Fm-3m BaS(100) on P42/mnm TiO2(100) / r2SCAN+rVV10 with HSE06 band edges / ΔEv (BaS relative to TiO2): 2.56 eV / ΔEc (BaS relative to TiO2): 2.25 eV
tetragonal MgF2(100)/cubic BeS(110) heterostructure / r2SCAN+rVV10 with HSE06 band edges / ΔEv (MgF2 relative to BeS): -5.40 eV / ΔEc (MgF2 relative to BeS): 0.155 eV
cubic SiGe(110)/cubic FeS2(100) heterostructure / r2SCAN+rVV10 with HSE06 band edges / ΔEv (SiGe relative to FeS2): 1.60 eV / ΔEc (SiGe relative to FeS2): 0.365 eV
Fm-3m Xe(100) on I23 Bi12SiO20(100) / r2SCAN+rVV10 with HSE06 band edges / ΔEv (Xe relative to Bi12SiO20): -1.52 eV / ΔEc (Xe relative to Bi12SiO20): 2.07 eV
cubic BaSe(100)/monoclinic Ag2SiS3(001) heterostructure / r2SCAN+rVV10 with HSE06 band edges / ΔEv (BaSe relative to Ag2SiS3): -0.433 eV / ΔEc (BaSe relative to Ag2SiS3): -0.273 eV
F-43m BeSe(110) on I-42d CuAlS2(110) / r2SCAN+rVV10 with HSE06 band edges / ΔEv (BeSe relative to CuAlS2): -0.134 eV / ΔEc (BeSe relative to CuAlS2): 0.0667 eV
P63/mmc WS2(0001) on P63/mmc GaSe(0001) / r2SCAN+rVV10 with HSE06 band edges / ΔEv (WS2 relative to GaSe): -0.116 eV / ΔEc (WS2 relative to GaSe): -0.405 eV
monoclinic Ta2O5(111)/α-GaF3(01-12) heterostructure / r2SCAN+rVV10 with HSE06 band edges / ΔEv (Ta2O5 relative to GaF3): 3.06 eV / ΔEc (Ta2O5 relative to GaF3): -0.0107 eV
cubic SrS(100)/tetragonal RbN3(001) heterostructure / r2SCAN+rVV10 with HSE06 band edges / ΔEv (SrS relative to RbN3): 1.83 eV / ΔEc (SrS relative to RbN3): -0.315 eV
rhombohedral RbLuO2(0001)/rhombohedral RbDyO2(0001) heterostructure, fit 2 / r2SCAN+rVV10 with HSE06 band edges (remark: 4f levels left out) / ΔEv (RbLuO2 relative to RbDyO2): 0.0154 eV / ΔEc (RbLuO2 relative to RbDyO2): 0.149 eV
monoclinic Al2O3(100)/tetragonal AgAlS2(101) heterostructure / r2SCAN+rVV10 with HSE06 band edges / ΔEv (Al2O3 relative to AgAlS2): -2.68 eV / ΔEc (Al2O3 relative to AgAlS2): 0.765 eV
B1 LiF(100)/cubic KBr(100) heterostructure / r2SCAN+rVV10 with HSE06 band edges / ΔEv (LiF relative to KBr): -2.75 eV / ΔEc (LiF relative to KBr): 3.58 eV
trigonal MgCl2(0001)/cubic CdTe(111)B heterostructure, fit 2 / r2SCAN+rVV10 with HSE06 band edges / ΔEv (MgCl2 relative to CdTe): -4.17 eV / ΔEc (MgCl2 relative to CdTe): 1.54 eV
tetragonal BaSrTi2O6(110) [perovskite (100)]/monoclinic Al2O3(100) heterostructure / r2SCAN+rVV10 with HSE06 band edges / ΔEv (BaSrTi2O6 relative to Al2O3): 0.117 eV / ΔEc (BaSrTi2O6 relative to Al2O3): -3.22 eV
Fm-3m KF(100) on I-42d CaGeN2(001) / r2SCAN+rVV10 with HSE06 band edges / ΔEv (KF relative to CaGeN2): -4.40 eV / ΔEc (KF relative to CaGeN2): -0.00750 eV
Fm-3m Li2S(111) on P-3m1 CaZn2P2(0001) / r2SCAN+rVV10 with HSE06 band edges / ΔEv (Li2S relative to CaZn2P2): -2.74 eV / ΔEc (Li2S relative to CaZn2P2): 0.0863 eV
trigonal MgBr2(0001)/chalcopyrite AgGaTe2(101) heterostructure / r2SCAN+rVV10 with HSE06 band edges / ΔEv (MgBr2 relative to AgGaTe2): -2.77 eV / ΔEc (MgBr2 relative to AgGaTe2): 1.63 eV
tetragonal SnO2(101)/orthorhombic As2SO6(001) heterostructure / r2SCAN+rVV10 with HSE06 band edges / ΔEv (SnO2 relative to As2SO6): -1.10 eV / ΔEc (SnO2 relative to As2SO6): -3.97 eV
Pm-3m SrTiO3(100) on I-42m Ag2ZnSnS4(001) / r2SCAN+rVV10 with HSE06 band edges / ΔEv (SrTiO3 relative to Ag2ZnSnS4): -1.48 eV / ΔEc (SrTiO3 relative to Ag2ZnSnS4): 0.529 eV
cubic BN(110)/cubic Cu3TaS4(110) heterostructure / r2SCAN+rVV10 with HSE06 band edges / ΔEv (BN relative to Cu3TaS4): -1.68 eV / ΔEc (BN relative to Cu3TaS4): 1.26 eV
hexagonal AlN(10-10)/hexagonal Na3P(10-11) heterostructure / r2SCAN+rVV10 with HSE06 band edges / ΔEv (AlN relative to Na3P): -1.17 eV / ΔEc (AlN relative to Na3P): 3.32 eV
tetragonal BiOBr(001)/orthorhombic Sr2Nb2O7(010) heterostructure / r2SCAN+rVV10 with HSE06 band edges / ΔEv (BiOBr relative to Sr2Nb2O7): -0.0218 eV / ΔEc (BiOBr relative to Sr2Nb2O7): -1.28 eV
P-4m2 Ga2AsP(100) [zincblende (110)] on Pnma MoO3(100) / r2SCAN+rVV10 with HSE06 band edges / ΔEv (Ga2AsP relative to MoO3): 2.94 eV / ΔEc (Ga2AsP relative to MoO3): 1.50 eV
tetragonal CuInSe2(110)/tetragonal AlInAs2(112) [zincblende (110)] heterostructure, fit 2 / r2SCAN+rVV10 with HSE06 band edges / ΔEv (CuInSe2 relative to AlInAs2): -0.0772 eV / ΔEc (CuInSe2 relative to AlInAs2): -0.734 eV
cubic Ar(110)/orthorhombic K2S3(100) heterostructure, fit 4 / r2SCAN+rVV10 with HSE06 band edges / ΔEv (Ar relative to K2S3): -5.51 eV / ΔEc (Ar relative to K2S3): 2.53 eV
cubic SrF2(110)/cubic Cu3TaSe4(110) heterostructure / r2SCAN+rVV10 with HSE06 band edges / ΔEv (SrF2 relative to Cu3TaSe4): -4.31 eV / ΔEc (SrF2 relative to Cu3TaSe4): 2.37 eV
cubic CsF(100)/1:2 ordered perovskite Ba3MgNb2O9(01-11) heterostructure / r2SCAN+rVV10 with HSE06 band edges / ΔEv (CsF relative to Ba3MgNb2O9): -1.72 eV / ΔEc (CsF relative to Ba3MgNb2O9): 1.36 eV
cubic CdF2(111)/monoclinic Ta2O5(110) heterostructure, fit 2 / r2SCAN+rVV10 with HSE06 band edges / ΔEv (CdF2 relative to Ta2O5): -2.50 eV / ΔEc (CdF2 relative to Ta2O5): -1.96 eV
M'-type GdTaO4(001)/kesterite-type Cu2ZnSnS4(100) heterostructure / r2SCAN+rVV10 with HSE06 band edges (remark: 4f levels left out) / ΔEv (GdTaO4 relative to Cu2ZnSnS4): -2.44 eV / ΔEc (GdTaO4 relative to Cu2ZnSnS4): 1.83 eV
cubic ZnSe(110)/orthorhombic SiSe2(010) heterostructure / r2SCAN+rVV10 with HSE06 band edges / ΔEv (ZnSe relative to SiSe2): 0.126 eV / ΔEc (ZnSe relative to SiSe2): -0.189 eV
cubic ZnS(110)/C-type Lu2O3(110) heterostructure / r2SCAN+rVV10 with HSE06 band edges / ΔEv (ZnS relative to Lu2O3): 1.90 eV / ΔEc (ZnS relative to Lu2O3): -0.417 eV
cubic NaCl(100)/tetragonal BaO2(001) heterostructure, fit 2 / r2SCAN+rVV10 with HSE06 band edges / ΔEv (NaCl relative to BaO2): -1.83 eV / ΔEc (NaCl relative to BaO2): 0.997 eV